DFT (r2SCAN) gives Zr5Si4 (P41212) a superconducting energy gap of 0.028 meV, a London penetration depth λL of 100 nm, a superconducting coherence length of 1400 nm, a renormalized Sommerfeld coefficient γ0(1 + λep) of 15 mJ/(K² mol of formula units), a Fermi-level density of states g(EF) summed over spin of 0.53 per eV per atom and a ħω_p of 2.3 eV.

r2SCAN+rVV10 gives ZnAl2Te4 (I-4) (remark: without LO-TO splitting) a highest-frequency Γ mode without LO–TO splitting of 330 1/cm.

r2SCAN+rVV10 predicts that SrCaZnSbAs (Cmc21) (at 300 K) has a third-order anharmonic force in classically sampled thermal configurations as a percent of the harmonic force of 20, a percent of heat-carrying phonon scattering due to four-phonon processes of 6 and a coherence contribution to lattice thermal conductivity in percent of 6.

DFT (r2SCAN) gives IrNb3(PO4)6 (#146) (remark: signs depend on the cell's orientation) a NLO coefficient d33 of -23.7 pm/V, a NLO coefficient d22 of 18.5 pm/V, a NLO coefficient d31 of 14.4 pm/V and a NLO coefficient d11 of -2.26 pm/V.

r2SCAN and r2SCAN+rVV10 gives BaAl2Te4 (I422) a static relative permittivity of 9.8.

DFT (r2SCAN) gives orthorhombic Sb2O3 (#56) a clamped-ion dielectric permittivity ε(∞) of 4.77, a refractive index n of 2.19, a birefringence Δn of 0.197, a reflectivity below the band gap of 0.138, an αe of 11.4 Å³ per formula unit and a frequency of the highest polar LO mode of 714 1/cm. In experiments on it, the refractive index is 2.35 (valentinite, at 589 nm, anisotropic crystal) and the size of the birefringence is 0.17 (valentinite, single crystal).

hybrid DFT (HSE06) predicts that the Ba 3d5/2 core level of BaSi7N10 (Pc) has a BE relative to the VBM of 774.83 eV.

r2SCAN+rVV10 predicts that ScHBrCl (P63mc) (at 600 K) has a 50% thermal conductivity accumulation frequency of 73 1/cm and a 90% thermal conductivity accumulation frequency of 147 1/cm.

HSE06 with spin–orbit coupling predicts that positive charge carriers (holes) in monoclinic Cu2SiS3 (#9) has a Seebeck coefficient at 600 K and a carrier concentration of 1e+18 cm⁻³ of 603 uV/K, a Seebeck coefficient at 600 K and a carrier concentration of 1e+19 cm⁻³ of 406 uV/K, a Seebeck coefficient at 600 K and a carrier concentration of 1e+20 cm⁻³ of 222 uV/K and a Seebeck coefficient at 600 K and a carrier concentration of 1e+21 cm⁻³ of 111 uV/K.

DFT (r2SCAN) predicts that ZrNb3C4 (#166) has a room-temperature resistivity of 35.0 μΩ-cm.

r2SCAN+U and HSE06 gives Na3CrCl6 (#163) a position of the strongest infrared absorption band of 308 1/cm, a highest infrared intensity among the vibrational modes of 534 km/mol, a sum of infrared (IR) band intensities of 1405 km/mol and a frequency of the highest polar LO mode of 350 1/cm.

DFT (r2SCAN) gives BaIn(BF4)F2 (#1) a static relative permittivity of 8.7.